Computed values

| formula | symmetry | system | method | remark | result |
|---|---|---|---|---|---|
| Mg-Zr-Pd compound Mg3ZrPd4 | P4/mmm | - | mBEEF | - | volume per atom 16.2 Å3/atom |
| SnZn3Se3Te | P3m1 | - | r²SCAN+rVV10 | - | CBM effective mass 0.83 mₑ |
| vanadium gallium fluoride (VGaF6) | R-3 | (0001) in-plane biaxial strain of +2.25% | LDA | doubtful: it relaxed to a cell whose proportions differ from the given one's by over 8% | volume per atom 11.0 Å3/atom |
| lithium silver hafnium selenide (LiAg3HfSe4) | P-43m | - | HSE06 | - | calculated energy band gap 2.18 eV |